DFT results

According to r²SCAN, Sc2TiPd5 (Pbam) has an imaginary part of the interband dielectric function at 3 eV of 13 and an imaginary part of the interband dielectric function at 5 eV of 11.
According to r²SCAN, BaMgAg2In2 (#164) has an imaginary part of the interband dielectric function at 3 eV of 10 and an imaginary part of the interband dielectric function at 5 eV of 3.2.
At the r²SCAN level, MoPt2Ge2Si (#26) shows an imaginary part of the interband dielectric function at 3 eV of 17 and an imaginary part of the interband dielectric function at 5 eV of 14.
According to r²SCAN, YNi2 (P6/mmm) has an imaginary part of the interband dielectric function at 3 eV of 15 and an imaginary part of the interband dielectric function at 5 eV of 4.1.
At the r²SCAN level, NbV4Fe5 (#123) shows an imaginary part of the interband dielectric function at 3 eV of 23 and an imaginary part of the interband dielectric function at 5 eV of 9.8.
According to r2SCAN+rVV10, La2Al2Se (#166) has an imaginary part of the interband dielectric function at 0.5 eV of 31, an imaginary part of the interband dielectric function at 0.75 eV of 28, an imaginary part of the interband dielectric function at 1 eV of 22, an imaginary part of the interband dielectric function at 1.25 eV of 18, an imaginary part of the interband dielectric function at 1.5 eV of 22 and an imaginary part of the interband dielectric function at 2 eV of 13.
At the r²SCAN level, La2Au6In (#164) shows an imaginary part of the interband dielectric function at 0.5 eV of 108, an imaginary part of the interband dielectric function at 0.75 eV of 52, an imaginary part of the interband dielectric function at 1 eV of 38, an imaginary part of the interband dielectric function at 1.25 eV of 26, an imaginary part of the interband dielectric function at 1.5 eV of 21 and an imaginary part of the interband dielectric function at 2 eV of 17.
According to r²SCAN, La2PdAu3In4 (#115) has an imaginary part of the interband dielectric function at 3 eV of 11 and an imaginary part of the interband dielectric function at 5 eV of 6.2.